Computed values

At the G0W0@ωB97X-D3(BJ)//ωB97X-D3(BJ) level, gaseous nPrCHO (name: butanal) shows a negative of the energy of occupied level 1 relative to vacuum, counted from the highest, degenerate levels grouped of 10.2 eV, a negative of the energy of occupied level 2 relative to vacuum, counted from the highest, degenerate levels grouped of 12.4 eV, a negative of the energy of occupied level 3 relative to vacuum, counted from the highest, degenerate levels grouped of 12.6 eV, a negative of the energy of occupied level 4 relative to vacuum, counted from the highest, degenerate levels grouped of 13.0 eV, a negative of the energy of occupied level 5 relative to vacuum, counted from the highest, degenerate levels grouped of 13.3 eV and a negative of the energy of occupied level 6 relative to vacuum, counted from the highest, degenerate levels grouped of 14.5 eV.
According to G0W0@ωB97X-D3(BJ)//ωB97X-D3(BJ), gaseous IF4 (name: iodine tetrafluoride) (remark: not checked against measurements) has a negative of the energy of occupied level 1 relative to vacuum, counted from the highest, degenerate levels grouped of 11.6 eV, a negative of the energy of occupied level 2 relative to vacuum, counted from the highest, degenerate levels grouped of 13.1 eV, a negative of the energy of occupied level 3 relative to vacuum, counted from the highest, degenerate levels grouped of 13.4 eV, a negative of the energy of occupied level 4 relative to vacuum, counted from the highest, degenerate levels grouped of 15.0 eV, a negative of the energy of occupied level 5 relative to vacuum, counted from the highest, degenerate levels grouped of 15.3 eV and a negative of the energy of occupied level 6 relative to vacuum, counted from the highest, degenerate levels grouped of 15.7 eV.
According to G0W0@ωB97X-D3(BJ)//ωB97X-D3(BJ), gaseous SnCl4(py) (name: tetrachloro(pyridine)tin) has a negative of the energy of occupied level 1 relative to vacuum, counted from the highest, degenerate levels grouped of 10.8 eV.
At the G0W0@ωB97X-D3(BJ)//ωB97X-D3(BJ) level, gaseous CHFBrI (name: bromofluoroiodomethane) shows a negative of the energy of occupied level 1 relative to vacuum, counted from the highest, degenerate levels grouped of 10.1 eV, a negative of the energy of occupied level 2 relative to vacuum, counted from the highest, degenerate levels grouped of 10.3 eV, a negative of the energy of occupied level 3 relative to vacuum, counted from the highest, degenerate levels grouped of 11.1 eV, a negative of the energy of occupied level 4 relative to vacuum, counted from the highest, degenerate levels grouped of 11.5 eV, a negative of the energy of occupied level 5 relative to vacuum, counted from the highest, degenerate levels grouped of 12.9 eV and a negative of the energy of occupied level 6 relative to vacuum, counted from the highest, degenerate levels grouped of 13.9 eV.
According to G0W0@ωB97X-D3(BJ)//ωB97X-D3(BJ), gaseous SiCl(NH2)2 (name: diamidochlorosilicon) (remark: not checked against measurements) has a negative of the energy of occupied level 1 relative to vacuum, counted from the highest, degenerate levels grouped of 8.1 eV, a negative of the energy of occupied level 2 relative to vacuum, counted from the highest, degenerate levels grouped of 10.5 eV, a negative of the energy of occupied level 3 relative to vacuum, counted from the highest, degenerate levels grouped of 10.7 eV, a negative of the energy of occupied level 4 relative to vacuum, counted from the highest, degenerate levels grouped of 11.1 eV, a negative of the energy of occupied level 5 relative to vacuum, counted from the highest, degenerate levels grouped of 11.8 eV and a negative of the energy of occupied level 6 relative to vacuum, counted from the highest, degenerate levels grouped of 12.1 eV.
According to G0W0@ωB97X-D3(BJ)//ωB97X-D3(BJ), gaseous ScCl2(NCO) (name: dichloro(isocyanato)scandium) (remark: not checked against measurements) has a negative of the energy of occupied level 1 relative to vacuum, counted from the highest, degenerate levels grouped of 11.3 eV, a negative of the energy of occupied level 2 relative to vacuum, counted from the highest, degenerate levels grouped of 11.5 eV, a negative of the energy of occupied level 3 relative to vacuum, counted from the highest, degenerate levels grouped of 12.1 eV, a negative of the energy of occupied level 4 relative to vacuum, counted from the highest, degenerate levels grouped of 12.3 eV, a negative of the energy of occupied level 5 relative to vacuum, counted from the highest, degenerate levels grouped of 12.8 eV and a negative of the energy of occupied level 6 relative to vacuum, counted from the highest, degenerate levels grouped of 13.2 eV.
At the G0W0@ωB97X-D3(BJ)//ωB97X-D3(BJ) level, gaseous RuF3(OH) (name: trifluoro(hydroxo)ruthenium) (remark: not checked against measurements; a ground state's spin is unsure) shows a negative of the energy of occupied level 1 relative to vacuum, counted from the highest, degenerate levels grouped of 12.1 eV, a negative of the energy of occupied level 2 relative to vacuum, counted from the highest, degenerate levels grouped of 12.4 eV, a negative of the energy of occupied level 3 relative to vacuum, counted from the highest, degenerate levels grouped of 12.9 eV, a negative of the energy of occupied level 4 relative to vacuum, counted from the highest, degenerate levels grouped of 12.9 eV, a negative of the energy of occupied level 5 relative to vacuum, counted from the highest, degenerate levels grouped of 13.1 eV and a negative of the energy of occupied level 6 relative to vacuum, counted from the highest, degenerate levels grouped of 13.3 eV.
At the G0W0@ωB97X-D3(BJ)//ωB97X-D3(BJ) level, gaseous SeOCl (name: chlorooxoselenium) (remark: not checked against measurements) shows a negative of the energy of occupied level 1 relative to vacuum, counted from the highest, degenerate levels grouped of 9.7 eV, a negative of the energy of occupied level 2 relative to vacuum, counted from the highest, degenerate levels grouped of 11.5 eV, a negative of the energy of occupied level 3 relative to vacuum, counted from the highest, degenerate levels grouped of 11.8 eV, a negative of the energy of occupied level 4 relative to vacuum, counted from the highest, degenerate levels grouped of 11.9 eV, a negative of the energy of occupied level 5 relative to vacuum, counted from the highest, degenerate levels grouped of 12.3 eV and a negative of the energy of occupied level 6 relative to vacuum, counted from the highest, degenerate levels grouped of 12.7 eV.
At the G0W0@ωB97X-D3(BJ)//ωB97X-D3(BJ) level, gaseous Zr(OMe) (name: methoxozirconium) (remark: not checked against measurements) shows a negative of the energy of occupied level 1 relative to vacuum, counted from the highest, degenerate levels grouped of 5.9 eV, a negative of the energy of occupied level 2 relative to vacuum, counted from the highest, degenerate levels grouped of 6.4 eV, a negative of the energy of occupied level 3 relative to vacuum, counted from the highest, degenerate levels grouped of 6.8 eV, a negative of the energy of occupied level 4 relative to vacuum, counted from the highest, degenerate levels grouped of 11.6 eV, a negative of the energy of occupied level 5 relative to vacuum, counted from the highest, degenerate levels grouped of 15.8 eV and a negative of the energy of occupied level 6 relative to vacuum, counted from the highest, degenerate levels grouped of 15.9 eV.
According to G0W0@ωB97X-D3(BJ)//ωB97X-D3(BJ), gaseous HfCp(OH)3 (name: (cyclopentadienyl)trihydroxohafnium) (remark: not checked against measurements) has a negative of the energy of occupied level 1 relative to vacuum, counted from the highest, degenerate levels grouped of 9.1 eV, a negative of the energy of occupied level 2 relative to vacuum, counted from the highest, degenerate levels grouped of 10.7 eV, a negative of the energy of occupied level 3 relative to vacuum, counted from the highest, degenerate levels grouped of 11.0 eV, a negative of the energy of occupied level 4 relative to vacuum, counted from the highest, degenerate levels grouped of 11.9 eV, a negative of the energy of occupied level 5 relative to vacuum, counted from the highest, degenerate levels grouped of 13.4 eV and a negative of the energy of occupied level 6 relative to vacuum, counted from the highest, degenerate levels grouped of 13.5 eV.
According to G0W0@ωB97X-D3(BJ)//ωB97X-D3(BJ), gaseous AlH2(CF3) (name: dihydrido(trifluoromethyl)aluminium) has a negative of the energy of occupied level 1 relative to vacuum, counted from the highest, degenerate levels grouped of 11.7 eV.
According to G0W0@ωB97X-D3(BJ)//ωB97X-D3(BJ), gaseous Nb(NtBu)Br (name: bromo(tert-butylimido)niobium) (remark: not checked against measurements) has a negative of the energy of occupied level 1 relative to vacuum, counted from the highest, degenerate levels grouped of 7.2 eV, a negative of the energy of occupied level 2 relative to vacuum, counted from the highest, degenerate levels grouped of 7.3 eV, a negative of the energy of occupied level 3 relative to vacuum, counted from the highest, degenerate levels grouped of 9.5 eV, a negative of the energy of occupied level 4 relative to vacuum, counted from the highest, degenerate levels grouped of 9.7 eV, a negative of the energy of occupied level 5 relative to vacuum, counted from the highest, degenerate levels grouped of 10.4 eV and a negative of the energy of occupied level 6 relative to vacuum, counted from the highest, degenerate levels grouped of 10.5 eV.
According to G0W0@ωB97X-D3(BJ)//ωB97X-D3(BJ), gaseous disilazane has a negative of the energy of occupied level 1 relative to vacuum, counted from the highest, degenerate levels grouped of 10.1 eV, a negative of the energy of occupied level 2 relative to vacuum, counted from the highest, degenerate levels grouped of 12.3 eV, a negative of the energy of occupied level 3 relative to vacuum, counted from the highest, degenerate levels grouped of 12.6 eV, a negative of the energy of occupied level 4 relative to vacuum, counted from the highest, degenerate levels grouped of 12.8 eV, a negative of the energy of occupied level 5 relative to vacuum, counted from the highest, degenerate levels grouped of 13.4 eV and a negative of the energy of occupied level 6 relative to vacuum, counted from the highest, degenerate levels grouped of 13.6 eV.
At the G0W0@ωB97X-D3(BJ)//ωB97X-D3(BJ) level, gaseous W(PF3)4 (name: tetrakis(trifluorophosphine)tungsten) (remark: not checked against measurements) shows a negative of the energy of occupied level 1 relative to vacuum, counted from the highest, degenerate levels grouped of 8.7 eV, a negative of the energy of occupied level 2 relative to vacuum, counted from the highest, degenerate levels grouped of 8.9 eV, a negative of the energy of occupied level 3 relative to vacuum, counted from the highest, degenerate levels grouped of 12.4 eV, a negative of the energy of occupied level 4 relative to vacuum, counted from the highest, degenerate levels grouped of 12.8 eV, a negative of the energy of occupied level 5 relative to vacuum, counted from the highest, degenerate levels grouped of 13.3 eV and a negative of the energy of occupied level 6 relative to vacuum, counted from the highest, degenerate levels grouped of 14.8 eV.
At the G0W0@ωB97X-D3(BJ)//ωB97X-D3(BJ) level, gaseous SeH(SiH3) (name: hydrido(silyl)selenium) shows a negative of the energy of occupied level 1 relative to vacuum, counted from the highest, degenerate levels grouped of 9.4 eV, a negative of the energy of occupied level 2 relative to vacuum, counted from the highest, degenerate levels grouped of 11.4 eV, a negative of the energy of occupied level 3 relative to vacuum, counted from the highest, degenerate levels grouped of 12.7 eV, a negative of the energy of occupied level 4 relative to vacuum, counted from the highest, degenerate levels grouped of 13.1 eV, a negative of the energy of occupied level 5 relative to vacuum, counted from the highest, degenerate levels grouped of 14.0 eV and a negative of the energy of occupied level 6 relative to vacuum, counted from the highest, degenerate levels grouped of 18.1 eV.
According to G0W0@ωB97X-D3(BJ)//ωB97X-D3(BJ), gaseous Mo(CF3)F5 (name: pentafluoro(trifluoromethyl)molybdenum) (remark: not checked against measurements) has a negative of the energy of occupied level 1 relative to vacuum, counted from the highest, degenerate levels grouped of 12.3 eV, a negative of the energy of occupied level 2 relative to vacuum, counted from the highest, degenerate levels grouped of 14.9 eV, a negative of the energy of occupied level 3 relative to vacuum, counted from the highest, degenerate levels grouped of 15.3 eV, a negative of the energy of occupied level 4 relative to vacuum, counted from the highest, degenerate levels grouped of 15.8 eV, a negative of the energy of occupied level 5 relative to vacuum, counted from the highest, degenerate levels grouped of 16.4 eV and a negative of the energy of occupied level 6 relative to vacuum, counted from the highest, degenerate levels grouped of 16.6 eV.
At the G0W0@ωB97X-D3(BJ)//ωB97X-D3(BJ) level, gaseous BBr3(NHMe2) (name: tribromo(dimethylamine)boron) shows a negative of the energy of occupied level 1 relative to vacuum, counted from the highest, degenerate levels grouped of 9.5 eV, a negative of the energy of occupied level 2 relative to vacuum, counted from the highest, degenerate levels grouped of 9.9 eV, a negative of the energy of occupied level 3 relative to vacuum, counted from the highest, degenerate levels grouped of 10.6 eV, a negative of the energy of occupied level 4 relative to vacuum, counted from the highest, degenerate levels grouped of 10.7 eV, a negative of the energy of occupied level 5 relative to vacuum, counted from the highest, degenerate levels grouped of 12.6 eV and a negative of the energy of occupied level 6 relative to vacuum, counted from the highest, degenerate levels grouped of 13.6 eV.
According to G0W0@ωB97X-D3(BJ)//ωB97X-D3(BJ), gaseous Ta(NEt2)3 (name: tris(diethylamido)tantalum) (remark: not checked against measurements) has a negative of the energy of occupied level 1 relative to vacuum, counted from the highest, degenerate levels grouped of 4.8 eV, a negative of the energy of occupied level 2 relative to vacuum, counted from the highest, degenerate levels grouped of 7.9 eV, a negative of the energy of occupied level 3 relative to vacuum, counted from the highest, degenerate levels grouped of 8.5 eV, a negative of the energy of occupied level 4 relative to vacuum, counted from the highest, degenerate levels grouped of 10.9 eV, a negative of the energy of occupied level 5 relative to vacuum, counted from the highest, degenerate levels grouped of 11.0 eV and a negative of the energy of occupied level 6 relative to vacuum, counted from the highest, degenerate levels grouped of 11.1 eV.
At the G0W0@ωB97X-D3(BJ)//ωB97X-D3(BJ) level, gaseous ScH2(OH) (name: dihydrido(hydroxo)scandium) (remark: not checked against measurements) shows a negative of the energy of occupied level 1 relative to vacuum, counted from the highest, degenerate levels grouped of 9.7 eV, a negative of the energy of occupied level 2 relative to vacuum, counted from the highest, degenerate levels grouped of 10.5 eV, a negative of the energy of occupied level 3 relative to vacuum, counted from the highest, degenerate levels grouped of 12.3 eV, a negative of the energy of occupied level 4 relative to vacuum, counted from the highest, degenerate levels grouped of 17.0 eV, a negative of the energy of occupied level 5 relative to vacuum, counted from the highest, degenerate levels grouped of 30.3 eV and a negative of the energy of occupied level 6 relative to vacuum, counted from the highest, degenerate levels grouped of 39.8 eV.
At the G0W0@ωB97X-D3(BJ)//ωB97X-D3(BJ) level, gaseous TaF4(OiPr) (name: tetrafluoro(isopropoxo)tantalum) (remark: not checked against measurements) shows a negative of the energy of occupied level 1 relative to vacuum, counted from the highest, degenerate levels grouped of 12.3 eV, a negative of the energy of occupied level 2 relative to vacuum, counted from the highest, degenerate levels grouped of 12.4 eV, a negative of the energy of occupied level 3 relative to vacuum, counted from the highest, degenerate levels grouped of 13.9 eV, a negative of the energy of occupied level 4 relative to vacuum, counted from the highest, degenerate levels grouped of 14.0 eV, a negative of the energy of occupied level 5 relative to vacuum, counted from the highest, degenerate levels grouped of 14.2 eV and a negative of the energy of occupied level 6 relative to vacuum, counted from the highest, degenerate levels grouped of 14.6 eV.